Computed values

MACE-MPA-0 (machine-learned potential) predicts that CoCu3In4 (space group P4/mmm) (remark: doubtful: it relaxed to a cell whose proportions differ from the given one's by over 8%) has a volume of 17.0 Å³/atom.
DFT (PBEsol) predicts that rhombohedral Ti<sub>2</sub>Mo<sub>2</sub>C<sub>3</sub>N (space group R-3m, rhombohedral) has an elastic constant C33 of 562.7 GPa, an elastic constant C44 of 198.9 GPa, a Poisson's ratio (Hill average) of 0.245, a longitudinal speed of sound in a polycrystal of 9.029 km/s, a transverse speed of sound in a polycrystal of 5.245 km/s and an elastic Debye temperature of 807.8 K.